DFT results

Calculations on a (001)-oriented surface of BaSr2Pd intermetallic (space group No. 63) (10.4 Å slab) with HSE yield a density of electronic states g(E) within roughly 0.2 eV on either side of the Fermi level of 0.724 states/eV per atom.
With r²SCAN, we obtain for Hf4In2BN(10-10) (space group No. 164) (5.8 Å slab) a ⟨d_NN⟩ of 2.448 Å, a slab thickness between the outermost nuclei of 6.975 Å and a minimum nearest-neighbour distance of 2.171 Å.
Calculations on a (100)-oriented surface of Co2Pt intermetallic (space group No. 62) (5.1 Å slab) with GGA-PBEsol yield a work function of 4.84 eV.
Calculations on MoReS4 (space group Pc) with WC yield a density of electronic states g(E) within roughly 0.4 eV on either side of the Fermi level of 0.490 states/eV per atom.